Calculated properties

1. trigonal Mo4 Nb3 W2 [P-3m1, No. 164]: MACE-MPA-0 (machine-learned potential) elastic constant C44 145.2 GPa, Poisson's ratio (Hill average) 0.341, longitudinal speed of sound in a polycrystal 6.264 km/s, transverse speed of sound in a polycrystal 3.080 km/s, elastic Debye temperature 404.1 K
2. In4PSb3 [I-42m]: PET-OMAD-S (machine-learned potential) elastic constant C44 28.43 GPa, Poisson's ratio (Hill average) 0.306, Vickers hardness (empirical estimate) 3.173 GPa, longitudinal speed of sound in a polycrystal 3.679 km/s, transverse speed of sound in a polycrystal 1.946 km/s, elastic Debye temperature 204.0 K
3. tetragonal Nb1 S5 V1 [P4/nmm, No. 129]: PET-MAD-S 1.6 (machine-learned potential) elastic constant C44 10.43 GPa, Poisson's ratio (Hill average) 0.271, longitudinal speed of sound in a polycrystal 4.159 km/s, transverse speed of sound in a polycrystal 2.330 km/s, elastic Debye temperature 262.1 K
4. trigonal Mo3 Nb2 Ti4 [P-3m1, No. 164]: SevenNet-0 (machine-learned potential) (remark: doubtful: it relaxed to a cell whose proportions differ from the given one's by over 8%) elastic constant C44 26.12 GPa, Poisson's ratio (Hill average) 0.435, longitudinal speed of sound in a polycrystal 5.274 km/s, transverse speed of sound in a polycrystal 1.788 km/s, elastic Debye temperature 237.7 K
5. rhombohedral Be3 Se3 Te4 Zn4 [R3m, No. 160]: PET-MAD-S 1.6 (machine-learned potential) elastic constant C44 28.45 GPa, Poisson's ratio (Hill average) 0.258, longitudinal speed of sound in a polycrystal 4.334 km/s, transverse speed of sound in a polycrystal 2.474 km/s, elastic Debye temperature 285.9 K
6. rhombohedral Cd1 Hg1 S1 Te1 [R3m, No. 160]: optB88-vdW elastic constant C44 7.93 GPa, Poisson's ratio (Hill average) 0.381, longitudinal speed of sound in a polycrystal 2.980 km/s, transverse speed of sound in a polycrystal 1.305 km/s, elastic Debye temperature 138.4 K
7. tetragonal Al3 Cu1 Mo2 [P4/mmm, No. 123]: PET-OMat-S (machine-learned potential) elastic constant C44 51.10 GPa, Poisson's ratio (Hill average) 0.331, longitudinal speed of sound in a polycrystal 5.700 km/s, transverse speed of sound in a polycrystal 2.865 km/s, elastic Debye temperature 387.5 K
8. tetragonal Fe1 Pd3 Ti4 [P4/mmm, No. 123]: SevenNet-0 (machine-learned potential) elastic constant C44 34.81 GPa, Poisson's ratio (Hill average) 0.425, longitudinal speed of sound in a polycrystal 4.950 km/s, transverse speed of sound in a polycrystal 1.784 km/s, elastic Debye temperature 244.3 K